First-principles data

- isolated Hf atom on substrate-free 1H-MoS2 single layer with a same-side S vacancy pair on nearest-neighbour sites of the upper face, binding site reached from above the sheet: r²SCAN+rVV10 q_Bader(Hf) 1.37 e, Hirshfeld spin population of Hf, N↑ − N↓ 0.00 Bohr magnetons, total spin magnetic moment 0 Bohr magnetons, shortest Hf–Mo distance d_min 2.67 Å, shortest Hf–S distance d_min 2.74 Å
- fluorinated monoclinic HfO2(-111), with 18.3 F per nm², surface Hf atom (bonded to 3 O and 4 F; 2.2 Å below the surface's top heavy atom; one of 3 alike): r²SCAN on r²SCAN+rVV10 geometries (remark: the surface is metastable, as it has a lower form) ground-state q_Bader(Hf) 2.70 e, Bader charge on core-ionised Hf, counting the hole's positive charge 2.89 e
- H–Si(111) (one Si–H bond per top-layer atom), Hf atom (in Cl3Hf; bonded to 3 Cl, and to Si of the surface) of the adsorbed product of the step Si-H* + HfCl4 → Si-HfCl3* + HCl, coverage 0.87 × 10¹⁴ cm⁻²: r²SCAN on r²SCAN+rVV10 geometries (remark: the product may have lower forms; less sure, as electrons probably drifted into a level that the hole pulls down) Bader charge on core-ionised Hf, counting the hole's positive charge 1.82 e, adsorbate Bader electron gain in the core-hole state (overstates charge transfer) 0.74
- H_fcc/Ru(0001) at θ_H = 1, Hf atom (bonded to 4 N, and to 2 Ru of the surface) of intact adsorbed Hf(NMe2)4, coverage 0.99 × 10¹⁴ cm⁻²: r²SCAN on r²SCAN+rVV10 geometries (remark: partly dissociated, with a bond stretched by over 18%; a bond of the surface opens) ground-state q_Bader(Hf) 2.27 e, Bader charge on core-ionised Hf, counting the hole's positive charge 2.08 e, adsorbate Bader electron gain in the core-hole state (overstates charge transfer) 0.89